DFT results

With PBE+D3(BJ), we obtain for B$_{4}$N$_{3}$As (P$\bar{6}$m2, #187) an atomic volume of 11.4 Å^3/atom.

Calculations on ReIrCu$_{2}$N$_{6}$ (R$\bar{3}$, #148) (at 4 GPa) with DFT-PBEsol yield an electronic density of states near the Fermi level (within about 0.2 eV) of 0.585 states/eV per atom.

Calculations on KNbO$_{3}$ (Amm2, #38) (initial space group Amm2) with RPBE yield a total-energy difference E − E_Pm$\bar{3}$m of -31.40 meV atom⁻¹.

With PBE0@PBE, we obtain for Bi$_{2}$InGaO$_{6}$ (P$\bar{6}$m2, #187) (at 3 GPa) a calculated band gap of 3.01 eV.

Experimentally, unstrained Mg0.5Zn0.5 (oP4 (AuCd type), Pmma) has a band gap of 0 eV (a metal, no gap). Calculations on ordered Mg$_{0.5}$Zn$_{0.5}$ (P$\bar{6}$m2, #187) (biaxially strained by +1.5% in the (0001) plane) with DFT-r2SCAN yield a calculated band gap of 0.00 eV.

Calculations on Pb$_{3}$Cd$_{3}$S$_{2}$Se$_{4}$ (P4mm, #99) with DFT-r2SCAN yield a lattice parameter along the a axis of 4.204 Å, a c-axis length of 17.39 Å, a ρ$_{calc}$ of 7.234 g/cm³, a mean nearest-neighbour (NN) spacing of 2.780 Å and a shortest Pb nearest-neighbour distance of 2.814 Å.

Calculations on GeSi5C5Sn (R3) with DFT-PBE yield a stiffness matrix element C13 of 38.65 GPa, a stiffness matrix element C33 of 386.0 GPa, a stiffness matrix element C44 of 99.92 GPa, a Poisson's ratio ν$_{H}$ in the Hill approximation of 0.185, an empirically estimated Vickers hardness of 19.04 GPa and a longitudinal wave speed c$_{L}$ in a polycrystal of 8.806 km s⁻¹.

Calculations on Hg$_{4}$Zn$_{4}$S$_{5}$Se$_{3}$ (Cm, #8) (+3% uniaxial deformation along [100], cell otherwise fixed) with Stillinger-Weber (force field) yield a strain energy per atom of 6.863 meV atom⁻¹ and a longitudinal stress in uniaxial tension (+) or compression (−) of 3.112 GPa.

Measurements on In2O3 (Ia-3) find a band gap of 2.8 eV (cubic, direct). With DFT-PBE, we obtain for bixbyite In$_{2}$O$_{3}$ a calculated band gap of 0.91 eV.

With DFT-PBE, we obtain for Fe$_{4}$Co$_{3}$Ni (P4/mmm, #123) (remark: doubtful: it includes the strain energy of another functional's geometry) a heat of formation of -0.02 eV atom⁻¹.

Calculations on CsCl-type CsI (biaxially strained by -1.2% in the (110) plane) with SCAN yield a strain energy per atom of 1.209 meV atom⁻¹ and an average in-plane stress (tensile positive) of -0.335 GPa.

With HSE06@PBE, we obtain for K$_{2}$TaNbO$_{6}$ (Fm$\bar{3}$m, #225) a calculated lowest direct band-gap energy E$_{dir}$ of 3.603 eV.

Measurements on Ni (Fm-3m) find an ordered moment of 0.6 μB (fcc, for Ni, 0 K, neutron diffraction). Calculations on Ni (Fm-3m) with DFT (LDA) yield an electronic density of states near the Fermi level (within about 0.2 eV) of 1.596 states/eV per atom, a Fermi velocity averaged over the Fermi surface of 2.999 10⁵ m/s, a spin polarization around the Fermi energy of -79.77 % and a maximum local spin moment of 0.633 Bohr magnetons.

Calculations on ordered Mg$_{0.75}$Zn$_{0.25}$O (Pm$\bar{3}$m, #221) (+3.6% [001]/[110] shear strain) with PBE+D3(BJ) yield a strain energy per atom of 4.904 meV atom⁻¹ and a shear stress of 4.726 GPa.

Calculations on WMoSTe3 (P3m1) with rev-vdW-DF2 yield a heat of formation of -0.33 eV atom⁻¹.

Calculations on InGa4Al3N8 (Cm) (+3% uniaxial strain along [001]) with DFT-PBE yield a lattice parameter along the a axis of 11.89 Å, a length of lattice vector b of 3.196 Å, a c-axis length of 11.53 Å, a ρ$_{calc}$ of 5.072 g/cm³, a mean nearest-neighbour (NN) spacing of 1.955 Å and a shortest Al nearest-neighbour distance of 1.923 Å.